DFT results

amorphous Fe₇₆Zr₂Si₁₃B₉ by r2SCAN meta-GGA (remark: a learned potential made the glass) -> harmonic heat capacity (500 K) 0.484 J/(g K), harmonic heat capacity (600 K) 0.491 J/(g K)
amorphous Ge10As5Te85 by r2SCAN+rVV10 (remark: a learned potential made the glass) -> harmonic heat capacity (100 K) 0.172 J/(g K), harmonic heat capacity (150 K) 0.190 J/(g K), harmonic heat capacity (200 K) 0.198 J/(g K), harmonic heat capacity (250 K) 0.202 J/(g K), harmonic heat capacity (300 K) 0.204 J/(g K), harmonic heat capacity (400 K) 0.206 J/(g K)
amorphous As11Sb10Se79 by r2SCAN+rVV10 (remark: a learned potential made the glass) -> harmonic heat capacity (500 K) 0.296 J/(g K), harmonic heat capacity (600 K) 0.298 J/(g K)
amorphous Sn11Te89 by r2SCAN+rVV10 (remark: a learned potential made the glass) -> harmonic heat capacity (100 K) 0.171 J/(g K), harmonic heat capacity (150 K) 0.184 J/(g K), harmonic heat capacity (200 K) 0.190 J/(g K), harmonic heat capacity (250 K) 0.192 J/(g K), harmonic heat capacity (300 K) 0.194 J/(g K), harmonic heat capacity (400 K) 0.195 J/(g K)